Simulation summary

DFT (r2SCAN) predicts that an O atom (bonded to 1 In, 1 Ga and 2 Zn; 3.55 Å from the defect) at interstitial H (charge -1; as H on metal; nearest metals Ga at 1.6 Å, Ga at 2.6 Å, In at 2.7 Å, Zn at 2.9 Å and Ga at 3.0 Å) in amorphous InGaZnO4 (remark: such values missed their lab check; a learned potential made the glass; usually not the lowest form at this charge) has an electric quadrupole coupling constant C_Q of the O-17 nucleus of 3.69 MHz and a quadrupolar asymmetry parameter ηQ of 0.45.